Computed values

Crystal, System, Theory, Remark, log10(k/s⁻¹) from the adsorbed state at 250 °C
(101) surface of α-cristobalite SiO2 with 4.9 Si–H bonds per nm², "reaction BuSH → SBu* + H* (by S-H scission, opening one of the surface's Si-O bonds; BuSH = butanethiol), 1.63 nm² slab cell, gas phase at 10 Pa", transition-state theory on ωB97M-V//r2SCAN+rVV10, r2SCAN+rVV10 missed its lab check on sticking probabilities; with estimated vibrations, -6.8